Simulation summary

compound  symmetry  case  functional  lowest optical phonon at the zone centre (negative if imaginary) [cm⁻¹]
Ta₈Hg  #139  -  PBEsol  74.61
HfTiCoNi  Amm2  -  PBEsol  110.6
CrMo₃Ru₂  #166  +2.4% biaxial strain in the (11-20) plane  MACE-MPA-0 (machine-learned potential)  66.17
GeSbSe₃  #160  -  r²SCAN+rVV10  43.05
CdSnO₃  #11  -  PBEsol  51.26
KGdPo2  P63/mmc  -  PBEsol  21.63
Cu₂HgZrSe₂Te₂  #42  +2% biaxial strain in the (100) plane  PET-OMat-S (machine-learned potential)  28.49
VRuCoSi₃  #160  -  PBEsol  151.8